Computed values

Ge4Se3S in P-1, Mg on Ge's site, an ordered alloy, on the 2i site with 1 S + 2 Se neighbours at a mean 2.53 Å by r2SCAN+rVV10 → QTAIM charge of the Mg atom with the defect in the 0 charge state 1.66 e
V_O near the a-ZrO2/a-Al2O3 interface, interface 1, depth 0.0 Å into a-Al2O3, CN(Al) = 2, CN(Zr) = 1 by TASK (remark: one site in one model; not converged with the cell's size; an unsure charge correction; the same calculation in HSE06 missed its lab check) → E(+1/0) − E_V, with E_V of amorphous ZrO2 3.60 eV
a Ge dangling bond (backed by two Si and one Ge) near the interface of SiO2 on relaxed Si0.5Ge0.5(001), 1.4 Å into the Si0.5Ge0.5 from interface 1, total charge 0, reaction: Ge-F + H2O → Ge-OH + HF by r2SCAN+rVV10 (remark: one path at one site in one model; not checked against measurements) → initial-state energy relative to the isolated neutral passivated site and gas-phase H2O -0.45 eV, energy of the transition state with respect to a lone neutral passivated site and a free H2O molecule 0.54 eV, energy of the final state with respect to the neutral passivated site alone and a free H2O molecule -0.25 eV
amorphous As2Se3, reaction As-Se + HCl → As-Cl + H-Se of one molecule with one As-Se bond, at one 2.4 Å bond picked as typical, with the attacked As bonded to 3 Se, and the leaving Se to 1 Se and 1 As at an angle of 97° to the bond, with the molecule beside it, before it reacts by r2SCAN+rVV10 (remark: a learned potential made the glass) → Bader atomic charge Q of the attacked arsenic centre 0.50 e, q_Bader(leaving Se) -0.17 e, Bader charge on the Cl atom of the molecule -0.44 e, Bader charge on the transferred H atom 0.33 e
AlTi2C in P63/mmc, vacancy-mediated Sn diffusion, Al-site substitutional–vacancy pair, vacancy also on the Al site by optB86b-vdW on r2SCAN geometries (remark: the same calculation in r2SCAN missed its lab check) → E_a for diffusion at constant c_v 0.68 eV
theta-Al2O3, N-for-O substitution paired with an Al monovacancy, charge +3, spin 1/2, on the Al site with 4 O at a mean 1.77 Å and the O site with 3 Al at a mean 1.83 Å, about Cs symmetry, nucleus: O with 1 N at 1.34 Å and 3 Al at 2.15 to 2.17 Å, 1.34 Å from the atom with the most spin by DD-PBE0 on HSE06 geometries → isotropic hyperfine interaction with the oxygen-17 nucleus -30.9 MHz, electron–nuclear dipolar coupling constant T for ¹⁷O (A∥ = A_iso + 2T) -26.2 MHz, C_Q(¹⁷O) -15.2 MHz, spin density integrated over the atom's Voronoi cell 0.122 electrons
NH2/H-terminated AlN(10-10) (one NH2 on each surface Al, one H on each surface N), band of the wag of NH2 bonded to Al and Hf (mixed with the bend of NH bonded to three Al; one mode per cell) at the reacting site after the step N-H* + N-Hf(NH2)3* → (N)2Hf(NH2)2* + NH3 (earlier: HfCl4 binds at N-H and loses Cl as HCl, then NH3 replaces the grafted group's Cl with NH2, releasing HCl (three times)), in-plane cell area of 0.9 nm² by DFT-PBEsol (remark: not checked against measurements; the product may have lower forms; rough, from few k-points) → I_IR per cell (in-plane, x + y) 120 km/mol
gas-phase reaction Si(CH3)(NH2)3 + NH3 → Si(NH2)4 + CH4 by transition-state theory with Eckart tunneling on ωB97M-V//ωB97X-D3(BJ) (remark: this method missed its lab check on rates) → log10 P_rxn (per collision, T = 100 °C, high-pressure limit) -30.0, log10 P_rxn (per collision, T = 200 °C, high-pressure limit) -24.8, log10 P_rxn (per collision, T = 300 °C, high-pressure limit) -21.4, log10 P_rxn (per collision, T = 400 °C, high-pressure limit) -18.9